First-principles data

HSE06 ΔSCF predicts that a Ga atom (bonded to 3 N at 1.91 to 1.93 Å and 1 O at 1.99 Å; 3.9 Å from the defect's centre; 0.9 Å into the GaN from the interface at the Ga face (0001) of GaN) at an O vacancy with added H (charge +3; 2.7 Å into the amorphous Al2O3 from the interface at the Ga face (0001) of GaN) in a stack of (0001) GaN capped with Al<sub>2</sub>O<sub>3</sub> (remark: atoms' shifts narrowly missed their lab check; one small model of the interface; the glass has partly ordered; includes a wider rearrangement of the stack; atoms move off their sites; the passivant doesn't stay bonded at the defect) has a core-level Ga 2p binding-energy shift (relative to the mean line inside the GaN without the defect) of 1.27 eV.